First-principles data

[rev-vdW-DF2] tellurium tetrachloride (space group I41/amd) (remark: doubtful): hole effective mass (harmonic mean over directions) = 2.772 m0
[r²SCAN] FrCsMnF5 (space group Pmmm), in the FrRbMnF5 lattice (remark: doubtful): hole effective mass (harmonic mean over directions) = 2.659 m0
[MGGAC] ordered Sr0.5Ca0.5O (space group P-3m1): hole effective mass (harmonic mean over directions) = 0.919 m0
[r²SCAN] vacancy-ordered double perovskite Rb2SeBr6, -1.2% [111] uniaxial strain (remark: doubtful): hole effective mass (harmonic mean over directions) = 1.109 m0
[SCAN] Ba3Ga2O6 (space group I4/mmm), at 20 GPa: hole effective mass (harmonic mean over directions) = 1.184 m0
[rVV10] C14H4Se12 (space group P-1), in the C14H4S12 lattice: hole effective mass (harmonic mean over directions) = 1.095 m0
[LAK] BaSrTiSe4 (space group P21/m) (remark: doubtful): hole effective mass (harmonic mean over directions) = 0.881 m0
[rev-vdW-DF2] SbGaO3 (space group P4mm): hole effective mass (harmonic mean over directions) = 0.595 m0
[MGGAC] TeAsI (space group C2/m): hole effective mass (harmonic mean over directions) = 1.016 m0
[PBEsol] Cd4HfSiO8 (space group P2/m): hole effective mass (harmonic mean over directions) = 2.512 m0
[r²SCAN+rVV10] Ga3Al3P4Sb2 (space group P3m1) (remark: doubtful: the gap is so narrow that the bands may be inverted): hole effective mass (harmonic mean over directions) = 0.236 m0
[TASK] Sr3AsClBr2 (space group P4/mmm), +0.5% equibiaxial strain in (001): hole effective mass (harmonic mean over directions) = 0.522 m0